DFT results

PBEsol predicts that IrNi2Cu2 [R-3m] (on the lattice of CoNi2Cu2) has a DOS within ~0.2 eV of EF of 0.973 states/eV per atom.